aqueous-phase Si-C oxidation of SiF3-CH2SiH3 (cluster model of either SiC or SiCO) by H2O2 with F⁻ ion, 1 mol dm⁻³ preassociated etchant, 3 further water molecules treated explicitly, oxidation in more than one elementary step by ωB97M-V/SMD//B3LYP-D4 (remark: this method missed its lab check; in ωB97M-V/SMD it lies below a neighboring minimum, so is no barrier from that side) → Gibbs energy of the second transition state relative to the separated reactants (Si-O forms and 2 H transfers, 25 °C) 43.8 kJ/mol
cleavage of the Si–O bond by aqueous F⁻ in the Si(OSiH3)F2-OSiH3 cluster model of SiO2, no further explicit waters, etchant at 1 mol/L, associative path by ωB97M-V/SMD//B3LYP-D4 (remark: this method missed its lab check; no saddle was found, so a constrained structure stands in for it; in ωB97M-V/SMD it lies below a neighboring minimum, so is no barrier from that side; with so few waters the separated reactants lie too high, so the etchant seems too reactive) → Gibbs energy of the second transition state relative to the separated reactants (Si-O breaks, 25 °C) 27.1 kJ/mol
the aqueous cleavage of the Zn-O bond of Zn(OH)(H2O)2-OZn(OH)(H2O)2 (a cluster model of an oxide of In, Ga, Zn or Sn, such as IGZO or ITO) by oxalic acid, 3 further explicit waters, etchant at 1 mol/L, a path on which the metal first binds the new group by PBE0-D3(BJ)/SMD//B3LYP-D4 (remark: this method missed its lab check; no saddle was found, so a constrained structure stands in for it; includes the metal's uptake of water; the metal may hold too few waters; forms with a further bridge, which can be much lower, were left out) → Gibbs energy of the second transition state relative to the separated reactants (Zn-O forms, 25 °C) -77.7 kJ/mol
aqueous-phase Si–O bond cleavage by H2O in a Si(CH3)2(OH)-OH cluster model of low-k organosilicate glass, associative mechanism, in pure water, 3 extra water molecules treated explicitly by ωB97M-V/C-PCM//B3LYP-D4 (remark: this method missed its lab check; in ωB97M-V/SMD it lies below a neighboring minimum, so is no barrier from that side) → Gibbs energy of the second transition state relative to the separated reactants (H transfer, 25 °C) 126.7 kJ/mol, Gibbs energy of the third transition state relative to the separated reactants (H transfer, 25 °C) 131.0 kJ/mol
aqueous Si–N bond cleavage in Si(NH2)(OH)2-NHSiH3 (Si3N4 cluster model) by H2O with the assistance of NH3, 3 additional explicit water molecules, 1 M etchant, associative mechanism by PBE0-D3(BJ)/SMD//B3LYP-D4 (remark: this method missed its lab check; in ωB97M-V/SMD it lies below a neighboring minimum, so is no barrier from that side) → Gibbs energy of the second transition state relative to the separated reactants (H transfer, 25 °C) 9.9 kJ/mol, Gibbs energy of the fifth transition state relative to the separated reactants (Si-N breaks, 25 °C) 19.6 kJ/mol
HCl-induced splitting of In(OH)F(H2O)-NHIn(OH)2(H2O) (InN model cluster) at its In–N bond under aqueous conditions, extra explicit H2O: 3, etchant: 1 mol/L, preassociated, pathway: metal binds incoming ligand first by PBE0-D3(BJ)/SMD//B3LYP-D4 (remark: this method missed its lab check; includes the metal's uptake of water; the metal may hold too few waters; forms with a further bridge, which can be much lower, were left out) → Gibbs energy of the second transition state relative to the separated reactants (In-N breaks and H transfer, 25 °C) -34.2 kJ/mol, Gibbs energy of the product complex relative to the separated reactants (25 °C) -101.5 kJ/mol
H3O⁺-assisted cleavage of the Ge–O bond by HF in water for the GeH(SiH3)2-OH cluster model of SiGe, microsolvated by 3 additional H2O, c(preassociated etchant) = 1 mol/L, associative path by LC-ωPBE-D3(BJ)/SMD//B3LYP-D4 (remark: this method missed its lab check; no saddle was found, so a constrained structure stands in for it) → Gibbs energy of the second transition state relative to the separated reactants (Ge-O breaks, 25 °C) 14.7 kJ/mol
the aqueous cleavage of the Si-C bond of Si(CH3)(OH)2-CH3 (a cluster model of a low-k organosilicate) by acid hydrolysis with H3O⁺, 3 further explicit waters, etchant at 1 mol/L, dissociative path by DLPNO-CCSD(T)/CBS//B3LYP-D4 plus ωB97M-V/SMD solvation (remark: this method missed its lab check; no saddle was found, so a constrained structure stands in for it; probably too high, as the hydronium must stay beside the bond) → Gibbs energy of the second transition state relative to the separated reactants (Si-O forms, 25 °C) 120.4 kJ/mol
Si-Cl bond cleavage in Si(SiH3)3-Cl (cluster model of halogen-etched Si) by aqueous HF2⁻, 2 additional explicit water molecules, 1 M etchant, associative mechanism by LC-ωPBE-D3(BJ)/SMD//B3LYP-D4 (remark: this method missed its lab check; no saddle was found, so a constrained structure stands in for it) → Gibbs energy of the second transition state relative to the separated reactants (Si-Cl breaks, 25 °C) -0.3 kJ/mol
wet chemical oxidation of the Ge-Si bond in SiGe (cluster model Ge(OH)F2-SiH3) by HO2⁻ in water, 1 M etchant, +3 explicit H2O, multi-step oxidation by ωB97M-V/SMD//B3LYP-D4 (remark: this method missed its lab check; no saddle was found, so a constrained structure stands in for it) → Gibbs energy of the second transition state relative to the separated reactants (Si-O forms, Ge-Si breaks and Ge-O breaks, 25 °C) 7.2 kJ/mol
Ta–O bond cleavage in TaO(OH)2-OTaO(OH)2 (a cluster model of Ta2O5) by H2O2 in aqueous solution with the reagent's O–O bond left intact, 3 additional explicit water molecules, 1 M etchant, pathway in which the metal first binds the incoming group by ωB97M-V/SMD//B3LYP-D4 (remark: this method missed its lab check; in ωB97M-V/SMD it lies below a neighboring minimum, so is no barrier from that side; includes the metal's uptake of water; the metal may hold too few waters; forms with a further bridge, which can be much lower, were left out) → Gibbs energy of the second transition state relative to the separated reactants (H transfer, 25 °C) -90.8 kJ/mol
aqueous OH⁻ attack on the Si-H bond of the silicon native oxide model cluster Si(OSiH3)(SiH3)2-H in the presence of N(CH3)4⁺, microsolvated by 3 additional H2O, c(preassociated etchant) = 1 mol/L, associative path by LC-ωPBE-D3(BJ)/SMD//B3LYP-D4 (remark: this method missed its lab check; no saddle was found, so a constrained structure stands in for it) → Gibbs energy of the second transition state relative to the separated reactants (Si-H breaks, 25 °C) 41.9 kJ/mol
H3PO4-induced splitting of Ge(OH)3-OGe(OH)3 (GeO2 model cluster) at its Ge–O bond under aqueous conditions, 6 additional explicit water molecules, 1 M etchant, associative mechanism by ωB97M-V/C-PCM//B3LYP-D4 (remark: this method missed its lab check; in ωB97M-V/SMD it lies below a neighboring minimum, so is no barrier from that side) → Gibbs energy of the second transition state relative to the separated reactants (H transfer, 25 °C) 30.7 kJ/mol
aqueous cleavage of the Si-O bond of Si(OH)2F-OH by F⁻ with NH4⁺, microsolvated by 3 additional H2O, c(preassociated etchant) = 1 mol/L, associative path by LC-ωPBE-D3(BJ)/SMD//B3LYP-D4 (remark: this method missed its lab check; in ωB97M-V/SMD it lies below a neighboring minimum, so is no barrier from that side) → Gibbs energy of the second transition state relative to the separated reactants (2 H transfers, 25 °C) 40.2 kJ/mol